According to r2SCAN meta-GGA, C at the asymmetric 52.2° grain boundary (3 -4 0)/(2 -11 10) (Σ75) in fcc Ir (lowest arrangement found, 1.8 solute atoms per nm²) has a nearest-neighbor C-Ir distance (shortest) of 1.94 Å, an average Bader charge of the C solute atoms of -0.51 e and an average Voronoi volume of the C solute atoms of 10.9 Å^3.